Computed values

| compound | symmetry | case | theory | remark | result |
|---|---|---|---|---|---|
| AlNbO4 | I41md | (100) surface | DFT (r2SCAN) | - | surface energy σ 0.8 J m⁻² |
| TlMoBr4 | No. 14 | temperature: 300 | DFT (r2SCAN) | without scattering by spins | r2SCAN-BTE phonon thermal conductivity at 300 K, maximised over all directions 0.28 W m⁻¹ K⁻¹; lattice contribution to the thermal conductivity at 300 K (directional average, single isotope per element, r2SCAN + BTE) 0.19 W m⁻¹ K⁻¹; r2SCAN-BTE κ_l ∥ a at 300 K 0.14 W m⁻¹ K⁻¹; lattice contribution to the thermal conductivity along b at 300 K (Boltzmann transport, r2SCAN meta-GGA) 0.28 W m⁻¹ K⁻¹; c-axis phonon thermal conductivity κ_ph at T = 300 K (Boltzmann transport equation, r²SCAN meta-GGA) 0.14 W m⁻¹ K⁻¹ |
| LaMn2ThTe8 | No. 99 | wavelength: 633, thickness: 10 | r2SCAN+rVV10, from the optical spectrum | - | plasma frequency ω_p of the free electrons 4.52 eV |
| Sn2MoS2 | P-6m2 | - | r2SCAN, from the Fermi surface | - | mean intraband plasma frequency 6.57 eV |
| ordered CdGeAs1.5P0.5 (101) | No. 5 | - | r2SCAN+rVV10 | - | surface energy σ 0.8 J m⁻² |
| B22P3Se4 | No. 164 | - | DFT (r2SCAN) | - | formation energy from the elements -0.3 eV atom⁻¹ |
| Cu2FeAlO4 | No. 164 | - | hybrid DFT (HSE06) | with a line 94% as strong at 341 cm⁻¹ | HSE06 frequency of the strongest IR mode 439 cm^-1 |
| NiCr2O7 | No. 176 | - | r2SCAN+U | - | volume 16 Å^3/atom |